DFT results

compound; symmetry; system; theory; calculated band gap [eV]; experiment
Ag₂CuSn; P-6m2; at 12 GPa; DFT-PBEsol; 0.00; -
15R-SiC; R3m; biaxial ε∥ = -1.2%, (0001) plane; GFN1-xTB (tight binding); 2.24; unstrained SiC (15R, R3m): band gap 2.99 eV (indirect)